Calculations on the Nb-Co-Ni compound Nb4CoNi (space group I422, tetragonal) with r²SCAN yield a Nb 4d contribution to N(EF) in states per eV per Nb atom of 1.01, a Co 3d contribution to N(EF) in states per eV per Co atom of 0.59 and a Ni 3d contribution to N(EF) in states per eV per Ni atom of 0.44.